bare rutile TiO2(110), ordered monolayer of the thiol C8H18S (R-SH → RS* + H*, R = octyl, H* on a surface anion)
functional: r²SCAN+rVV10 on rev-vdW-DF2 geometries
remark: not checked against measurements; sensitive to the slab's thickness; a small difference, which magnifies errors; at one density or more, not every molecule is bonded to the surface; at one density or more, protons moved, so the layer isn't quite the equation's product
reaction energy ΔEr per molecule inserted into the monolayer (from 3.49 to 5.23 molecules/nm², negative if downhill): -0.7 eV